Computed values

Mo₃Si [Pm-3n, cubic], Cd at the Mo position, chemical potentials bounded by the elemental phases or spontaneous vacancy formation, competing compounds not considered by PBEsol on r2SCAN geometries (remark: not checked against measurements) → heat of solution of bulk cadmium at the Mo-rich limit 3.34 eV, heat of solution of bulk cadmium at the Si-rich limit 2.85 eV
Al₃O₃N with an amorphous structure, reaction Al-N + HCl → Al-Cl + H-N of one molecule with one Al-N bond, one 1.87 Å bond chosen for a low-energy saddle point, first shell 2 O + 2 N around the attacked Al and 4 Al around the leaving N, whose remaining bonds make angles of 82°, 110° and 156° with that bond by r2SCAN+rVV10 (remark: this method missed its lab check on reaction energies; a learned potential made the glass; other bonds change too; the search is unsure in glasses with a metal; the molecule falls apart with no barrier) → ΔE_r with respect to the isolated gas molecule and the empty glass host (exothermic if < 0) 0.22 eV